| Formula | System | Theory | Remark | net Ni gain per ALD cycle at a substrate temperature of 200 °C [atoms/nm²] | net Ni gain per ALD cycle at a substrate temperature of 300 °C [atoms/nm²] | net Ni gain per ALD cycle at a substrate temperature of 400 °C [atoms/nm²] |
|---|---|---|---|---|---|---|
| three-step thermal ALD of Ni on the Ni(111) surface with sequential NiCl2, NH3 and H2 exposures | doses: 10 Pa for 2 s then 100 Pa for 10 s then 100 Pa for 10 s, with 5 s purges | a mean-field microkinetic model on r2SCAN+rVV10//rev-vdW-DF2 (worse than guessing on published processes) | this model missed its lab check; depends on steps whose barriers are unknown; growth may be false or begin too cold, as the functionals may put it too far downhill; self-limited growth | 0.27 | 2.0 | 2.4 |